Computed values

XeF2 adsorbed on bare GaAs(110), coverage 0.74 per nm², reacted: split into Xe (unbound), F (on Ga) and F (on As), 2 Xe-F bonds opened; rev-vdW-DF2//r2SCAN+rVV10 (remark: the same calculation in r2SCAN+rVV10 missed its lab check); energy of reactive adsorption from the gas phase, negative for exothermic adsorption -4.59 eV
F<sub>2</sub> on clean GaN(10-10), coverage 1.01 per nm², reacted: split into 2 × F (on Ga), 1 F-F bond opened; ωB97M-V//r2SCAN+rVV10 (remark: not checked against measurements); energy of reactive adsorption from the gas phase, negative for exothermic adsorption -5.57 eV